Simulation summary

Co3NiGe4 (space group #146) / r²SCAN / calculated electronic band gap 0.0 eV
Li2AuAl3O6 (space group #12) / GGA-PBE / calculated electronic band gap 2.4 eV